Calculated properties

* NbOI₂ monolayer (NbOI₂ structure type), +4% uniaxial strain along the halogen-bridged axis, other axis clamped, relaxed from a polar start: HSE06 on r²SCAN+rVV10 geometries (remark: not checked against measurements) 2D in-plane polarization Pin 103 pC/m, cation effective charge over the full polar displacement 9.4 e